Relaxed structures from a DFT study of these cases:
- an As vacancy with added H near the interface of Al2O3 on Ga-terminated GaAs(001)
- an As vacancy near the interface of Al2O3 on Ga-terminated GaAs(001)

They can include metastable forms and reference structures, such as a clean host or a free molecule. Learned potentials proposed many of the starting structures, and made any amorphous part.

A periodic cell (Al56As47Ga56H3O95, charge +2), relaxed in r2SCAN:
257
Lattice="11.3358 0 0 0 11.3358 0 -0.0466 0.1965 31.2178" pbc="T T T"
Ga 8.638 8.726 0.183
Ga 2.586 8.844 0.227
Ga 8.164 2.77 0.305
Ga 0.109 11.293 0.301
Ga 5.264 0.512 0.442
Ga 5.684 5.472 0.405
Ga 2.946 3.044 0.845
As 9.8 4.342 1.411
As 1.26 7.192 1.483
As 7.001 7.298 1.454
As 4.084 10.126 1.678
As 9.879 10.106 1.74
As 1.343 1.504 1.775
As 6.935 1.485 1.883
As 4.353 4.45 2.1
Ga 8.423 5.807 2.907
Ga 11.216 3.03 2.995
Ga 11.287 8.588 3.044
Ga 5.585 8.673 2.979
Ga 2.667 5.902 3.078
Ga 2.748 0.142 3.205
Ga 8.434 0.091 3.196
Ga 5.716 2.97 3.396
As 9.822 7.191 4.435
As 9.834 1.627 4.494
As 1.296 4.412 4.474
As 4.145 7.31 4.46
As 1.311 10.036 4.527
As 6.968 10.018 4.524
As 4.164 1.55 4.624
As 7.132 4.499 4.578
Ga 11.245 0.171 5.89
Ga 2.714 3.011 5.937
Ga 11.234 5.822 5.903
Ga 5.574 5.878 5.878
Ga 8.421 8.61 5.889
Ga 2.76 8.681 5.939
Ga 5.59 0.125 5.982
Ga 8.481 3.035 5.972
As 7.025 1.594 7.334
As 4.165 4.448 7.302
As 1.326 7.254 7.327
As 6.978 7.262 7.344
As 9.832 10.072 7.294
As 1.305 1.574 7.352
As 9.864 4.438 7.4
As 4.145 10.079 7.397
Ga 8.451 0.168 8.719
Ga 5.573 3.014 8.707
Ga 2.751 5.845 8.727
Ga 11.253 8.688 8.738
Ga 2.712 0.163 8.787
Ga 11.246 2.985 8.785
Ga 8.409 5.871 8.754
Ga 5.58 8.676 8.777
As 4.165 1.594 10.139
As 1.342 4.427 10.141
As 7.001 4.426 10.137
As 7.032 10.112 10.145
As 9.834 1.549 10.206
As 4.133 7.277 10.19
As 9.823 7.308 10.179
As 1.263 10.107 10.247
Ga 5.656 0.228 11.518
Ga 2.714 2.976 11.528
Ga 8.388 2.985 11.549
Ga 5.575 5.832 11.524
Ga 11.254 5.852 11.52
Ga 2.686 8.667 11.622
Ga 8.461 8.786 11.606
Ga 11.181 0.169 11.743
As 4.118 4.42 12.891
As 9.901 4.364 12.899
As 7.079 7.256 12.929
As 4.192 10.191 12.936
As 6.96 1.652 13.012
As 1.374 1.602 13.061
As 1.228 7.242 13.058
As 9.669 10.183 13.262
Ga 5.335 8.434 14.06
Ga 2.679 5.706 14.32
Ga 8.526 5.784 14.257
Ga 5.399 3.002 14.362
Ga 11.313 3.075 14.444
Ga 2.907 0.281 14.473
Ga 11.216 8.739 14.521
Ga 8.177 0.362 14.735
As 6.982 4.469 15.541
As 4.085 7.176 15.666
As 1.539 10.076 15.752
As 9.908 1.742 15.913
As 9.885 6.994 15.863
As 1.495 4.296 15.957
As 4.25 1.619 16.055
Ga 6.492 0.511 16.606
Ga 5.518 5.745 16.926
Ga 0.111 0.202 17.014
Ga 8.303 3.212 17.076
Ga 2.711 8.437 17.214
Ga 0.369 5.95 17.317
H 6.602 8.021 17.465
Ga 2.449 2.66 17.648
O 5.996 10.451 17.622
O 1.057 7.658 17.849
O 7.127 1.983 17.882
Ga 8.805 6.486 17.937
O 6.671 7.188 17.972
H 4.887 4.957 18.088
O 1.281 1.203 18.216
O 8.877 4.577 18.324
O 10.965 10.403 18.398
O 3.972 8.522 18.572
O 0.086 5.043 18.94
Al 0.128 8.761 18.963
O 2.837 3.835 19.06
O 9.784 7.59 19.057
Al 5.689 10.618 19.275
O 1.679 9.787 19.552
Al 0.907 11.398 19.616
Al 7.152 2.126 19.654
Al 10.085 3.948 19.683
Al 6.054 7.495 19.74
Al 3.289 9.345 19.93
O 8.954 2.338 20.032
O 6.816 0.4 20.116
O 6.408 3.76 20.078
Al 4.34 3.855 20.199
Al 1.423 4.721 20.195
O 6.322 9.201 20.185
O 4.167 10.872 20.192
O 7.589 6.751 20.345
O 0.284 3.096 20.411
O 5.016 6.187 20.365
O 1.894 6.705 20.39
O 4.463 2.228 20.712
Al 9.127 7.633 20.718
O 11.202 8.553 20.779
O 10.787 11.36 20.753
Al 7.368 5.052 20.874
O 1.888 0.86 21.008
O 9.156 4.779 20.983
Al 3.475 6.602 21.146
Al 9.644 1.273 21.249
O 8.768 9.283 21.248
Al 3.656 0.867 21.299
O 3.088 4.698 21.302
O 3.889 8.418 21.29
Al 7.391 10.413 21.255
Al 0.577 7.052 21.554
O 0.383 5.255 21.718
Al 10.397 9.893 21.679
Al 0.934 2.158 21.764
O 8.481 0.313 22.137
O 9.916 7 22.224
Al 10.07 5.142 22.516
O 10.689 1.841 22.594
O 6.82 5.112 22.552
Al 4.995 9.039 22.553
O 6.373 10.205 22.741
O 1.969 2.928 22.94
O 3.496 6.525 22.997
O 6.117 7.722 23.032
O 4.014 0.521 23.07
Al 2.874 4.52 23.133
O 6.656 2.023 23.208
O 1.019 7.63 23.176
Al 5.403 6.046 23.319
O 9.019 3.782 23.399
O 10.783 9.823 23.367
Al 7.234 3.685 23.549
O 4.602 4.358 23.512
Al 7.67 0.343 23.755
O 3.701 9.231 23.756
Al 10.64 7.474 23.956
Al 2.591 7.777 24.007
Al 5.228 1.418 24.062
Al 9.861 2.39 24.058
O 10.689 5.697 24.139
Al 7.24 8.71 24.115
O 1.534 0.7 24.274
O 8.27 10.122 24.446
Al 3.025 10.839 24.367
Al 0.388 10.722 24.544
Al 1.553 2.649 24.695
O 8.789 7.745 24.7
O 2.065 4.495 24.783
O 8.738 1.341 24.862
O 6.391 0.423 25.123
O 11.143 3.007 25.052
O 5.265 6.207 25.057
O 1.725 9.675 25.071
O 4.499 2.517 25.221
O 6.745 4.093 25.174
Al 4.943 4.327 25.292
Al 10.867 4.71 25.536
Al 9.492 9.385 25.513
O 10.987 8.152 25.632
O 6.127 8.892 25.564
O 2.289 7.134 25.688
O 3.99 11.365 25.781
O 10.581 10.796 25.874
Al 5.829 7.276 26.299
Al 1.29 8.473 26.328
Al 5.621 10.472 26.303
Al 7.744 1.135 26.433
O 2.001 2.257 26.422
O 9.343 5.089 26.387
Al 2.271 5.416 26.449
Al 3.678 1.68 26.503
O 3.881 4.659 26.645
Al 8.935 7.074 26.55
Al 7.548 4.538 26.724
O 7.309 6.469 26.775
O 0.538 5.12 26.907
O 7.9 2.757 27.06
O 8.837 8.896 27.085
O 4.648 7.212 27.583
Al 10.505 11.097 27.61
O 6.637 11.455 27.557
O 9.015 0.655 27.842
Al 0.826 2.303 27.806
O 6.076 4.511 27.842
O 2.068 9.041 27.815
O 4.766 9.826 27.773
O 0.667 0.563 28.076
O 4.356 1.66 28.105
O 10.62 3.111 28.069
O 9.879 6.901 28.054
Al 10.314 5.144 28.183
Al 4.482 5.498 28.186
O 2.668 5.639 28.422
Al 3.727 8.504 28.382
Al 8.958 2.641 28.482
O 10.984 9.685 28.518
Al 4.816 11.3 28.714
O 8.582 4.488 28.835
Al 9.619 8.553 28.79
Al 1.417 10.382 28.941
O 1.897 2.925 29.072
Al 7.666 11.441 29.212
O 3.025 11.335 29.277
Al 6.875 4.808 29.363
Al 3.169 1.77 29.46
Al 1.709 4.729 29.564
O 0.03 5.325 29.655
O 8.391 9.828 29.707
O 5.388 5.799 29.79
O 8.222 1.844 29.917
O 5.983 11.442 30.038
O 3.536 8.466 30.072
H 10.717 0.939 30.363
O 9.77 7.754 30.506
O 1.177 10.176 30.716
O 4.002 2.052 30.968
O 6.908 4.286 31.026
O 2.259 4.645 31.156
Ga 10.836 6.307 31.182

A periodic cell (Al56As47Ga56H3O95, charge +2), relaxed in r2SCAN:
257
Lattice="11.3358 0 0 0 11.3358 0 -0.0466 0.1965 31.2178" pbc="T T T"
Ga 8.635 8.725 0.176
Ga 2.591 8.846 0.222
Ga 8.166 2.766 0.307
Ga 0.108 11.289 0.299
Ga 5.263 0.509 0.429
Ga 5.682 5.467 0.417
Ga 2.943 3.038 0.838
As 9.803 4.337 1.41
As 1.264 7.188 1.478
As 7.002 7.292 1.457
As 4.087 10.122 1.676
As 9.878 10.096 1.737
As 1.341 1.498 1.772
As 6.934 1.472 1.878
As 4.349 4.436 2.104
Ga 8.42 5.793 2.906
Ga 11.211 3.016 2.995
Ga 11.282 8.574 3.039
Ga 5.581 8.659 2.98
Ga 2.661 5.888 3.076
Ga 2.743 0.129 3.2
Ga 8.428 0.075 3.192
Ga 5.711 2.951 3.393
As 9.819 7.174 4.432
As 9.826 1.607 4.493
As 1.291 4.394 4.473
As 4.139 7.291 4.459
As 1.305 10.018 4.522
As 6.965 10 4.524
As 4.159 1.531 4.621
As 7.126 4.479 4.575
Ga 11.234 0.145 5.888
Ga 2.706 2.987 5.933
Ga 11.224 5.799 5.901
Ga 5.564 5.85 5.876
Ga 8.413 8.585 5.886
Ga 2.747 8.658 5.936
Ga 5.578 0.1 5.979
Ga 8.468 3.009 5.971
As 1.298 1.545 7.345
As 7.007 1.567 7.334
As 4.154 4.418 7.304
As 1.315 7.226 7.327
As 6.97 7.233 7.339
As 9.823 10.042 7.295
As 9.854 4.41 7.395
As 4.135 10.05 7.391
Ga 8.43 0.133 8.712
Ga 5.55 2.977 8.716
Ga 2.736 5.814 8.727
Ga 8.395 5.836 8.749
Ga 11.237 8.65 8.743
Ga 2.698 0.129 8.78
Ga 11.238 2.955 8.775
Ga 5.563 8.638 8.769
As 1.324 4.395 10.141
As 6.981 4.397 10.133
As 7.01 10.072 10.136
As 9.821 1.516 10.184
As 4.135 1.554 10.151
As 4.123 7.238 10.188
As 9.811 7.258 10.184
As 1.262 10.063 10.244
Ga 5.625 0.171 11.516
Ga 2.683 2.946 11.541
Ga 8.389 2.965 11.523
Ga 5.555 5.794 11.534
Ga 11.246 5.81 11.54
Ga 2.675 8.613 11.629
Ga 8.42 8.72 11.589
Ga 11.168 0.128 11.707
As 9.87 4.33 12.912
As 4.098 4.378 12.902
As 7.047 7.212 12.95
As 6.951 1.625 12.959
As 4.183 10.124 12.96
As 1.305 1.576 13.058
As 1.232 7.19 13.077
As 9.684 10.101 13.203
Ga 5.295 8.345 14.126
Ga 5.415 2.96 14.341
Ga 8.505 5.75 14.285
Ga 2.827 0.228 14.422
Ga 2.675 5.652 14.366
Ga 11.212 3 14.484
Ga 11.182 8.659 14.534
Ga 8.174 0.247 14.576
As 6.946 4.431 15.56
As 1.488 10.042 15.739
As 4.083 7.074 15.754
As 9.855 6.971 15.885
As 4.199 1.572 15.983
As 9.758 1.641 15.959
As 1.407 4.258 15.973
Ga 6.221 11.367 16.13
Ga 0.059 0.163 17.009
Ga 8.309 3.272 17.135
Ga 5.615 5.747 17.084
Ga 2.679 8.411 17.201
Ga 0.299 5.955 17.352
O 5.957 10.428 17.581
H 6.077 2.515 17.693
Ga 2.365 2.679 17.668
Ga 8.649 6.579 17.942
O 1.025 7.66 17.854
O 6.922 2.262 18.095
H 4.887 4.753 18.074
O 6.778 6.891 18.07
O 1.233 1.208 18.181
O 8.929 4.598 18.318
O 10.932 10.406 18.416
O 3.918 8.555 18.54
O 0.097 5.064 18.984
O 9.765 7.609 19.04
Al 0.101 8.767 18.96
O 2.808 3.803 19.1
Al 5.719 10.615 19.235
O 1.661 9.823 19.573
Al 0.918 11.435 19.61
Al 10.057 3.983 19.699
Al 6.17 7.48 19.676
Al 6.921 2.204 19.937
Al 3.285 9.387 19.905
O 6.818 0.392 20.115
O 8.817 2.383 20.104
O 6.342 9.206 20.149
O 4.187 10.908 20.125
O 6.397 3.937 20.219
Al 4.413 3.951 20.16
Al 1.444 4.746 20.206
O 5.029 6.267 20.34
O 0.212 3.08 20.417
O 1.91 6.714 20.4
O 4.704 2.222 20.498
O 7.639 6.851 20.505
Al 9.202 7.684 20.735
O 11.189 8.562 20.777
O 10.825 11.426 20.762
O 1.967 0.966 20.936
O 9.19 4.825 21.022
Al 7.421 5.167 20.98
Al 3.507 6.667 21.132
Al 3.746 0.939 21.2
Al 9.639 1.33 21.243
Al 7.41 10.42 21.237
O 3.152 4.714 21.289
O 3.866 8.485 21.289
O 8.806 9.327 21.254
Al 0.6 7.067 21.57
Al 10.423 9.947 21.677
Al 0.936 2.172 21.757
O 0.444 5.253 21.754
O 8.498 0.335 22.132
O 9.986 7.018 22.243
Al 10.122 5.157 22.543
Al 5.016 9.075 22.524
O 10.701 1.851 22.612
O 6.876 5.189 22.65
O 6.39 10.24 22.722
O 1.98 2.966 22.918
O 4.053 0.604 22.996
O 3.518 6.563 22.987
O 6.117 7.761 23.049
Al 2.891 4.562 23.118
O 6.676 2.081 23.174
O 1.052 7.666 23.179
Al 5.414 6.087 23.337
O 9.055 3.811 23.433
O 10.815 9.867 23.36
O 4.619 4.392 23.508
Al 7.271 3.727 23.585
Al 7.692 0.345 23.742
O 3.733 9.282 23.742
Al 5.255 1.463 24.037
Al 10.681 7.493 23.964
Al 2.625 7.823 24.001
Al 9.883 2.401 24.07
Al 7.258 8.718 24.122
O 1.564 0.729 24.239
O 10.732 5.72 24.164
Al 3.05 10.885 24.323
O 8.289 10.131 24.443
Al 0.416 10.754 24.541
Al 1.579 2.684 24.678
O 8.812 7.757 24.706
O 2.095 4.519 24.776
O 8.745 1.358 24.859
O 6.405 0.452 25.096
O 11.168 3.02 25.061
O 5.268 6.231 25.073
O 1.758 9.71 25.061
O 4.508 2.544 25.203
O 6.749 4.102 25.203
Al 4.948 4.353 25.291
Al 9.518 9.405 25.51
Al 10.877 4.719 25.551
O 11.017 8.19 25.627
O 6.149 8.911 25.571
O 2.317 7.164 25.682
O 4.011 11.397 25.742
O 10.604 10.824 25.87
Al 5.843 7.298 26.31
Al 1.319 8.507 26.315
Al 5.628 10.497 26.281
Al 7.754 1.154 26.426
O 2.015 2.27 26.406
O 9.353 5.1 26.396
Al 2.288 5.442 26.445
Al 3.693 1.702 26.484
Al 8.945 7.091 26.55
Al 7.557 4.553 26.745
O 3.893 4.674 26.654
O 7.321 6.486 26.784
O 0.56 5.129 26.911
O 7.911 2.77 27.068
O 8.858 8.916 27.081
O 6.645 11.469 27.538
O 4.665 7.231 27.596
Al 10.518 11.117 27.607
O 4.761 9.85 27.748
O 9.022 0.666 27.841
Al 0.839 2.324 27.789
O 2.076 9.063 27.814
O 6.086 4.527 27.858
O 9.896 6.917 28.049
O 0.679 0.585 28.073
O 4.364 1.671 28.09
O 10.628 3.126 28.067
Al 10.322 5.159 28.185
Al 4.492 5.516 28.195
O 2.68 5.666 28.427
Al 3.735 8.525 28.377
Al 8.969 2.652 28.486
O 10.993 9.709 28.524
Al 4.821 11.314 28.699
O 8.59 4.502 28.842
Al 9.633 8.569 28.787
Al 1.426 10.401 28.94
O 1.91 2.945 29.056
Al 7.673 11.448 29.202
O 3.033 11.351 29.271
Al 3.177 1.785 29.446
Al 6.882 4.82 29.378
Al 1.718 4.744 29.557
O 0.038 5.335 29.655
O 8.393 9.833 29.703
O 5.394 5.81 29.804
O 8.229 1.849 29.917
O 5.987 11.449 30.023
O 3.55 8.486 30.067
H 10.712 0.934 30.363
O 9.774 7.758 30.502
O 1.187 10.183 30.715
O 4.006 2.055 30.959
O 6.91 4.285 31.035
O 2.262 4.644 31.152
Ga 10.838 6.311 31.181

A periodic cell (Al56As47Ga56H3O95, charge +1, net moment 1 μB), relaxed in r2SCAN:
257
Lattice="11.3358 0 0 0 11.3358 0 -0.0466 0.1965 31.2178" pbc="T T T"
Ga 8.634 8.721 0.18
Ga 2.581 8.842 0.227
Ga 8.16 2.767 0.308
Ga 0.105 11.292 0.301
Ga 5.26 0.508 0.443
Ga 5.681 5.471 0.409
Ga 2.941 3.041 0.846
As 9.796 4.34 1.412
As 1.255 7.191 1.484
As 6.997 7.296 1.457
As 4.077 10.124 1.679
As 9.872 10.104 1.737
As 1.337 1.503 1.776
As 6.929 1.481 1.883
As 4.347 4.448 2.101
Ga 8.419 5.804 2.917
Ga 11.211 3.027 3.004
Ga 11.28 8.587 3.05
Ga 5.579 8.671 2.988
Ga 2.662 5.901 3.088
Ga 2.742 0.141 3.211
Ga 8.427 0.087 3.202
Ga 5.709 2.968 3.402
As 9.817 7.19 4.439
As 9.825 1.625 4.497
As 1.29 4.411 4.479
As 4.139 7.309 4.467
As 1.302 10.035 4.531
As 6.96 10.016 4.529
As 4.157 1.548 4.628
As 7.125 4.496 4.583
Ga 11.233 0.168 5.903
Ga 2.708 3.011 5.949
Ga 11.229 5.823 5.917
Ga 5.568 5.876 5.893
Ga 8.412 8.607 5.901
Ga 5.58 0.124 5.996
Ga 8.472 3.03 5.985
Ga 2.751 8.682 5.952
As 7.015 1.591 7.343
As 4.158 4.447 7.311
As 1.317 7.256 7.337
As 9.82 10.07 7.302
As 1.296 1.574 7.355
As 9.854 4.438 7.405
As 6.972 7.261 7.354
As 4.133 10.08 7.406
Ga 8.431 0.157 8.737
Ga 5.568 3.016 8.73
Ga 2.751 5.854 8.745
Ga 2.695 0.164 8.806
Ga 11.239 2.986 8.795
Ga 8.402 5.868 8.775
Ga 5.569 8.675 8.796
Ga 11.243 8.69 8.758
As 4.153 1.595 10.149
As 1.333 4.435 10.143
As 9.822 1.547 10.202
As 6.983 4.438 10.155
As 4.128 7.279 10.206
As 9.815 7.308 10.194
As 7.014 10.107 10.162
As 1.258 10.098 10.262
Ga 5.599 0.193 11.547
Ga 2.709 2.993 11.538
Ga 8.382 2.99 11.546
Ga 11.256 5.858 11.545
Ga 5.586 5.871 11.573
Ga 8.41 8.739 11.636
Ga 11.168 0.167 11.744
Ga 2.705 8.679 11.664
As 4.102 4.447 12.899
As 9.888 4.367 12.9
As 1.359 1.612 13.049
As 6.935 1.651 12.983
As 7.016 7.286 12.998
As 4.223 10.115 12.984
As 1.24 7.245 13.078
As 9.651 10.166 13.246
Ga 8.502 5.802 14.241
Ga 5.407 3.032 14.344
Ga 2.905 0.255 14.402
Ga 11.309 3.087 14.442
Ga 2.731 5.764 14.384
Ga 5.647 8.737 14.461
Ga 11.179 8.714 14.525
Ga 8.181 0.37 14.683
As 6.961 4.482 15.546
As 4.155 7.184 15.725
As 1.507 10.089 15.708
As 9.899 1.748 15.9
As 9.869 6.986 15.869
As 4.199 1.64 16.013
As 1.472 4.319 15.956
Ga 6.489 0.716 16.505
Ga 0.103 0.208 16.989
Ga 8.317 3.249 17.062
Ga 5.584 5.765 17.063
H 5.612 9.842 17.115
Ga 2.697 8.461 17.153
Ga 0.326 5.977 17.317
Ga 2.404 2.687 17.627
O 5.996 10.564 17.635
O 7.108 1.993 17.866
Ga 8.644 6.555 17.899
O 1.058 7.683 17.857
H 4.887 4.776 18.068
O 6.775 6.908 18.073
O 1.27 1.205 18.206
O 8.902 4.572 18.31
O 10.947 10.42 18.386
O 3.979 8.856 18.473
Al 0.078 8.765 18.935
O 0.089 5.078 18.956
O 9.736 7.612 19.016
O 2.795 3.838 19.061
Al 5.595 10.544 19.335
Al 7.134 2.111 19.642
Al 10.084 3.961 19.643
O 1.611 9.795 19.619
Al 0.881 11.416 19.605
Al 6.209 7.405 19.709
Al 3.226 9.368 19.942
O 8.93 2.312 20.007
O 6.779 0.355 20.061
O 6.44 3.755 20.097
Al 4.36 3.88 20.135
Al 1.436 4.721 20.168
O 6.33 9.15 20.156
O 5.036 6.205 20.337
O 4.14 10.868 20.29
O 0.261 3.094 20.389
O 1.913 6.712 20.38
O 7.656 6.753 20.511
O 4.465 2.24 20.651
Al 9.194 7.646 20.719
O 11.151 8.514 20.764
O 10.775 11.366 20.751
Al 7.416 5.03 20.904
O 1.875 0.887 21.001
O 9.192 4.727 21.006
Al 3.5 6.598 21.126
Al 9.633 1.282 21.234
Al 7.396 10.403 21.228
Al 3.638 0.918 21.311
O 3.123 4.705 21.284
O 3.863 8.411 21.26
O 8.777 9.288 21.264
Al 0.597 7.039 21.548
Al 0.916 2.18 21.746
O 0.435 5.239 21.735
Al 10.407 9.896 21.67
O 8.453 0.331 22.111
O 9.956 6.976 22.236
Al 10.108 5.122 22.517
Al 4.991 9.031 22.506
O 10.678 1.849 22.586
O 6.822 5.094 22.57
O 6.364 10.202 22.708
O 1.965 2.933 22.925
O 3.507 6.526 22.986
O 6.103 7.721 23.031
O 4.009 0.565 23.08
Al 2.874 4.525 23.111
O 6.661 2.027 23.217
O 1.033 7.64 23.166
Al 5.406 6.038 23.313
O 9.029 3.787 23.432
O 10.797 9.844 23.355
O 4.595 4.353 23.519
Al 7.245 3.683 23.567
Al 7.665 0.339 23.737
O 3.705 9.247 23.724
Al 10.659 7.452 23.95
Al 2.607 7.782 23.987
Al 5.233 1.431 24.071
Al 9.863 2.38 24.061
O 10.719 5.681 24.147
Al 7.233 8.703 24.096
O 1.54 0.709 24.274
O 8.27 10.112 24.419
Al 3.034 10.85 24.353
Al 0.397 10.729 24.538
Al 1.561 2.649 24.685
O 8.792 7.736 24.694
O 2.071 4.49 24.775
O 8.738 1.327 24.856
O 6.392 0.413 25.116
O 11.148 2.99 25.058
O 5.268 6.206 25.054
O 1.737 9.683 25.064
O 4.512 2.519 25.24
O 6.743 4.092 25.186
Al 4.941 4.33 25.293
Al 10.866 4.693 25.542
Al 9.495 9.38 25.489
O 10.996 8.153 25.616
O 6.131 8.89 25.56
O 2.298 7.136 25.672
O 3.992 11.363 25.779
O 10.582 10.792 25.864
Al 5.831 7.274 26.295
Al 1.299 8.476 26.31
Al 5.621 10.469 26.297
Al 7.744 1.129 26.426
O 2.005 2.258 26.418
O 9.343 5.084 26.387
Al 2.271 5.416 26.435
Al 3.678 1.676 26.505
Al 8.934 7.074 26.541
O 3.88 4.666 26.646
Al 7.548 4.535 26.732
O 7.31 6.469 26.779
O 0.542 5.113 26.905
O 7.899 2.751 27.057
O 8.844 8.899 27.07
O 4.65 7.213 27.58
Al 10.503 11.09 27.599
O 6.636 11.452 27.552
O 9.015 0.65 27.837
Al 0.825 2.3 27.796
O 6.073 4.509 27.846
O 2.065 9.04 27.806
O 4.764 9.825 27.769
O 9.879 6.902 28.045
O 0.664 0.56 28.065
O 4.355 1.657 28.108
O 10.617 3.108 28.065
Al 10.311 5.144 28.179
Al 4.479 5.5 28.186
O 2.666 5.644 28.422
Al 3.723 8.503 28.377
Al 8.956 2.636 28.479
O 10.982 9.684 28.516
Al 4.812 11.297 28.712
O 8.577 4.486 28.828
Al 9.617 8.552 28.784
Al 1.413 10.379 28.937
O 1.893 2.923 29.065
Al 7.663 11.438 29.208
O 3.019 11.333 29.27
Al 6.87 4.808 29.365
Al 3.164 1.768 29.46
Al 1.705 4.728 29.557
O 0.026 5.324 29.651
O 8.386 9.823 29.699
O 5.386 5.801 29.791
O 8.219 1.839 29.913
O 5.98 11.438 30.035
O 3.528 8.469 30.066
H 10.717 0.935 30.358
O 9.765 7.75 30.498
O 1.173 10.175 30.712
O 3.997 2.048 30.966
O 6.904 4.283 31.025
O 2.257 4.639 31.148
Ga 10.832 6.304 31.183
